Formula, Space group, Case, Functional, Remark, Result, lab value
Pb2BeSnTe4, P2/m, -, N12, -, formation energy per atom -0.1 eV atom⁻¹, -
YPd2Tl3, P6/mmm, -, r2SCAN+D3(BJ), -, formation energy per atom -0.2 eV atom⁻¹, -
IrNiAg3Pt2, Cm, -, r²SCAN, -, average distance from the Pt site to the atoms in its nearest-neighbour shell 2.769 Å, -
CaIrO3-type MgGeO3, -, pressurized to 4 GPa, HSE06, -, length of lattice vector a 2.788 Å; lattice parameter b 9.260 Å; lattice parameter c 6.876 Å; calculated density 5.423 g/cc; mean nearest-neighbour distance 1.915 Å; minimum first-shell distance around O 1.883 Å, "MgGeO3 (ilmenite, R-3) at ambient pressure: density = 4.97 g/cm³"
ZnB2GeO6, R-3, -, HSE06, -, calculated band gap E_g 6.1 eV, -
PtNi2Ga, I-4m2, at 2.5 GPa, r²SCAN, -, calculated band gap E_g 0.0 eV, -
HfSiC2, P-4m2, -, PBEsol, without LO-TO splitting, highest-frequency Γ mode without LO–TO splitting 747 1/cm, -
PtAgRu6, P2/m, -, PBEsol, -, calculated density 13.54 g/cc; mean nearest-neighbour distance 2.631 Å; length of lattice vector a 4.670 Å; lattice parameter b 2.690 Å; lattice parameter c 9.017 Å; interaxial angle β in the conventional cell 100.0 deg, -
Be2Zn3SSe4, I-4m2, -, PBEsol, -, lowest q = 0 optical phonon frequency ν_opt (minus sign if imaginary) 55.23 1/cm, -
Ge2Sn2SeTe3, C2/m, -, r²SCAN, doubtful: the gap is so narrow that the bands may be inverted, direction-averaged hole mass m_h (harmonic mean) 0.032 m0, -
BiOF, R-3m, at 6 GPa, mTASK, -, calculated band gap E_g 4.6 eV, BiOF (P4/nmm) at ambient pressure: band gap = 3.6 eV (direct)
BeZnSn2As4, I-4, -, PBEsol+D3, -, calculated band gap E_g 0.4 eV, -